Calculated properties

compound & symmetry & theory & excess of the least direct gap over the band gap by DD-r2SCANH [eV] \\
\hline
RuAsTe & P2$_1$/c & DD-r2SCANH with spin-orbit coupling & 0.30 \\
copper magnesium indium sulfide Cu$_2$MgIn$_2$S$_5$ & Cm & DD-r2SCANH with spin-orbit coupling & 0.00 \\
BiBO$_3$ & P2$_1$/c & DD-r2SCANH with spin-orbit coupling & 0.08 \\
Mg2ZnSe2S & Cmc21 & DD-r2SCANH with spin-orbit coupling & 0.00 \\
barium bismuth oxide Ba$_2$Bi$_2$O$_5$ & P2$_1$/c & DD-r2SCANH with spin-orbit coupling & 0.05 \\
AgCd$_2$GaSe$_2$S$_2$ & Cm & DD-r2SCANH with spin-orbit coupling & 0.00 \\
SbPO$_2$F$_6$ & P$\bar{1}$ & DD-r2SCANH with spin-orbit coupling & 0.05 \\
Sr4Sn5GeO16 & Cm & DD-r2SCANH with spin-orbit coupling & 0.02 \\
K2CdTe2 & Ibam & DD-r2SCANH with spin-orbit coupling & 0.00 \\
lithium scandium iodide Li$_3$ScI$_6$ & C2 & DD-r2SCANH with spin-orbit coupling & 0.15 \\
silver iridium sulfide AgIrS$_2$ & P2$_1$/m & DD-r2SCANH with spin-orbit coupling & 0.25 \\
anti-La2O3-type Mg$_3$Sb$_2$ & - & DD-r2SCANH with spin-orbit coupling & 1.25 \\
tetragonal NbO(PO$_4$) & - & DD-r2SCANH with spin-orbit coupling & 0.24 \\
AgZnGaS3 & Cm & DD-r2SCANH with spin-orbit coupling & 0.05 \\
cubic Pb$_2$MgTeO$_6$ & - & DD-r2SCANH with spin-orbit coupling & 0.00 \\
zinc molybdenum oxide Zn$_3$Mo$_2$O$_9$ & P2$_1$/m & DD-r2SCANH with spin-orbit coupling & 0.07 \\